Simulation summary

rev-vdW-DF2 on r2SCAN+rVV10 geometries gives lone scandium atom on a free-standing one-layer 1T-HfS2 membrane with one missing S atom in the top face (remark: the same calculation in r2SCAN+rVV10 missed its lab check; may not be converged) a transition-state energy for penetration relative to the free atom of -2.04 eV and a saddle-point energy for permeation through the sheet, relative to an adatom on the pristine sheet of 2.36 eV. HSE06 on r2SCAN geometries gives Se-doped AlAs (F-43m, 6.8×10²⁰ cm⁻³, 3.12% of As sites substituted) (periodic array of neutral dopants, at the undoped r2SCAN lattice, no spin-orbit coupling) (remark: not checked against measurements) a Fermi level relative to the conduction band minimum of 0.327 eV. ωB97M-V/C-PCM//B3LYP-D4 predicts that the aqueous cleavage of the Si-O bond of Si(OSiH3)(OH)F-OSiH3 (a cluster model of SiO2) by HO2⁻ (keeping its O-O bond) (3 further explicit waters, etchant at 1 mol/L, associative path) (remark: this method missed its lab check) has a free energy of activation ΔG_act (25 °C, max. rise from reactants or any prior minimum) of 61.2 kJ/mol and a log10 of the Eyring rate constant per bond (s⁻¹) at 25 °C and 1 M etchant of 2.1. r²SCAN predicts that an O atom (bonded to 3 In and 1 Zn at 1.92 to 2.26 Å) in amorphous indium-zinc oxide (2:1 In:Zn) (defect-free, quenched sample 5) (remark: such values missed their lab check; a learned potential made the glass) has a C_Q(¹⁷O) of -1.77 MHz and a quadrupolar asymmetry parameter ηQ of 0.88. r2SCAN ΔSCF on r2SCAN+rVV10 geometries gives an O atom (bonded to 2 Si of the surface) of reacted N2O (split into N2 (with no bond to the surface) and O (on Si)) on Si0.5Ge0.5(100)-(2×1) with the dangling bond of every dimer atom saturated by one Cl (coverage 0.82 per nm²) (remark: one random arrangement of the alloy; other products may be lower) an O 1s binding energy (referenced to the vacuum level of the adsorbate-free surface, calibrated to one measured line) of 537.17 eV. RPBE//rev-vdW-DF2 predicts that HCHO* → HCO* + H* on Mo(110) precovered with 1.7 C6H6/nm² (1.75 nm² cell) (remark: any barrier to entering the layer is left out) has a transition-state energy relative to the gas-phase reactant of -1.03 eV. PBE0-D3(BJ)/SMD//B3LYP-D4 predicts that the H3PO4-aided aqueous reaction of water with the SiO2 model cluster Si(OSiH3)2F-OSiH3 that breaks the Si–O bond (3 further explicit waters, etchant at 1 mol/L, associative path) (remark: this method missed its lab check) has a Gibbs free energy of the third intermediate (adduct) relative to the separated reactants at 25 °C of 53.3 kJ/mol. RPBE on r2SCAN geometries predicts that Zn migration by the vacancy mechanism in ZrSi2 [Cmcm] (on Si's site, paired with a vacancy of Si, axes c < a < b) (remark: the same calculation in r2SCAN missed its lab check) has an activation energy of diffusion at a fixed vacancy concentration of 1.33 eV. HSE06 gives N_i in ordered Mg0.25Zn0.75Se [P-43m] (an ordered alloy, with the pure elements as reservoirs) (remark: a lower state may be missing; not checked against measurements) a defect formation energy E^f for a mid-gap Fermi level of 3.62 eV, a most stable charge state with the Fermi level at midgap of 0.00 e, an energy of formation for net charge +1 with the electron chemical potential at the VBM of 2.88 eV, an energy of formation for net charge 0 with the electron chemical potential at the VBM of 3.62 eV and an energy of formation for net charge -1 with the electron chemical potential at the VBM of 5.39 eV. r²SCAN predicts that the (100) Pt3 Ti1 surface [Pm-3m] (L12 structure, 15.7 Å slab, relaxed in the 1×1 cell, cut between atomic planes 1.96 Å apart, with Pt and Ti outermost on one side and Pt on the other, on the side cut with Pt and Ti outermost, for the outermost Ti atom) has an outward displacement from the ideal bulk position of 0.00 Å, an in-plane displacement from the bulk position of 0.00 Å, a q_Bader of 1.55 e and a closest Ti-Pt contact of 2.772 Å. LAK on r2SCAN geometries gives GaAlAs2 (P-4m2) with Mg on 6.25% of the Al sites (6.8×10²⁰ cm⁻³) (ordered alloy, periodic array of neutral dopants, at the undoped r2SCAN lattice, no spin-orbit coupling) (remark: not checked against measurements) an EV − EF (undoped host with the same number of holes in jellium) of 0.185 eV. LAK on r2SCAN geometries gives Cu-doped CdTe (F-43m, 4.5×10²⁰ cm⁻³, 3.12% of Cd sites substituted) (periodic array of neutral dopants, at the undoped r2SCAN+rVV10 lattice, no spin-orbit coupling) (remark: not checked against measurements) a Fermi level depth below the valence band maximum (undoped host, rigid-band approximation, same hole concentration) of 0.126 eV and a rigid-band density of states at the Fermi level of the undoped host at the same hole concentration of 5.5e+21 per eV per cm³.